Simulation summary

ordered ScZrSe1.5S1.5 (Pm)
functional: BEEF-vdW
formation energy from the elements: -1.62 eV/atom

In4Al2P5As (P3m1), -0.8% biaxial strain in the (0001) plane
functional: HSE06
V/N: 24.0 Å3/atom

TiNi2Zn (P4/mmm)
functional: r2SCAN
calculated energy gap: 0.00 eV

CCl4 (Cmc21)
functional: HSE06+D3
remark: doubtful
m_h* (harmonic average over directions): 3.342 m_0

DyCu2Pb2 (I4/mmm)
functional: BEEF-vdW
spin polarization near the Fermi level: -75.85 %
largest on-site spin moment: 4.352 μB

Cu2AgAsSeS3 (Cm)
functional: PBEsol
index of refraction at 589 nm: 3.369
index of refraction at 193 nm: 2.277
k at 193 nm: 1.812

PbCoS2 (P4/nmm), spins ferromagnetic
functional: PBEsol
unit-cell parameter a: 4.125 Å
c lattice constant: 8.690 Å
mass per unit volume: 7.418 g/cm³
average nearest-neighbor distance: 2.399 Å

LaMnC2 (P41)
functional: PET-OMat-S (machine-learned potential)
C44: 55.92 GPa
isotropic Poisson ratio (VRH): 0.314
isotropic aggregate V_P: 5.806 km/s
shear sound speed (polycrystalline): 3.022 km/s
Debye temperature derived from elastic moduli: 416.3 K